Simulation summary

[PBE0-D3(BJ)//ωB97X-D3(BJ) (ωB97X-V for some structures)] gas-phase reaction MoOF4 + Si(OH)(CH3)(OSiH3)2 → MoO(OSi(CH3)(OSiH3)2)F3 + HF, second reactant: a molecular model of a silanol beside a methyl; surface modeled: a low-k organosilicate (remark: not checked against measurements): enthalpy of activation at 298 K (singlet pathway, from separated reactants) = -2.1 kJ mol⁻¹